First-principles data

Formula  Symmetry  System  Method  Magnetic moment [μB/atom]
tetragonal RbCuMnN2  P-4m2  at 6 GPa  r2SCAN+rVV10  0.60
tetragonal K2CaV4O12  P4/mmm  -  DFT-r2SCAN  0.00
hexagonal MnS (manganese sulfide)  P63/mmc  at 5 GPa  DFT-r2SCAN  0.00
TaWCo6  P4/mmm  -3.6% uniaxial strain along [110]  DFT-PBE  0.14